Simulation summary

* Si5C (Imm2), B substituting for C, 11.1% B: PBEsol density of states within about 0.4 eV of the Fermi level 0.088 states/eV per atom
* BeTiB (P-6m2), neutral Ti vacancy, 24-atom cell: PW91 density of states within about 0.4 eV of the Fermi level 0.488 states/eV per atom
* W2Mo5 (C2/m), Ta-on-Mo substitution (site 3 of 3), 1 of 20 replaced: PBE density of states within about 0.4 eV of the Fermi level 0.565 states/eV per atom
* CoCdAs (P4/nmm): PBEsol density of states within about 0.4 eV of the Fermi level 0.621 states/eV per atom, spin polarisation near the Fermi level -11.50 %, largest spin moment on one atom 0.659 μB
* YNbSe6, two-dimensional structure: PBE density of states within about 0.4 eV of the Fermi level 0.319 states/eV per atom
* TaNb3S4Se4 (P3m1), N-on-S substitution (site 1 of 4), with 25% nitrogen: optB88-vdW density of states within about 0.4 eV of the Fermi level 0.568 states/eV per atom
* ZrSSe (P-6m2), I-on-Se substitution, 1 of 8 replaced: PBE+D3(BJ) density of states within about 0.4 eV of the Fermi level 0.311 states/eV per atom
* TaNbAl6 (C2/m), neutral Al vacancy (next to 8 Al, 3 Nb and 1 Ta), supercell size: 24 atoms: LDA density of states within about 0.4 eV of the Fermi level 0.389 states/eV per atom
* tetragonal Pt2Si, Bi-on-Si substitution, 1 of 8 replaced: revTPSS density of states within about 0.4 eV of the Fermi level 0.249 states/eV per atom
* NbW2MoS8 (P-6m2): GFN1-xTB (tight binding) (remark: doubtful: it relaxed to a cell whose proportions differ from the given one's by over 8%) density of states within about 0.4 eV of the Fermi level 0.240 states/eV per atom
* Zr10SiAsSb6 (P-31m): LDA density of states within about 0.4 eV of the Fermi level 0.494 states/eV per atom, energy of mixing from Zr5SiSb3 and Zr5AsSb3 in the P63/mcm structure 0.272 meV/atom
* Mg2AgZn (Fm-3m), Cd substituting for Ag, 1 in 8: r2SCAN density of states within about 0.4 eV of the Fermi level 0.273 states/eV per atom